Computed values

- a single Ge adatom on Os(0001): r2SCAN+rVV10 distance to the nearest Os atom (at its lowest site) 2.51 Å, height above the clean surface's outermost atom (at its lowest site) 1.90 Å, Bader charge (at its lowest site) 0.25 e, magnitude of its Hirshfeld spin moment (at its lowest site) 0.00 μB, energy in the hcp hollow less that in the fcc hollow -0.273 eV